crystal, symmetry, theory, remark, ΔHf [eV per atom]
Zr3Pt6Fe2Co, C2/m, LDA, doubtful: it includes the strain energy of another functional's geometry, -0.8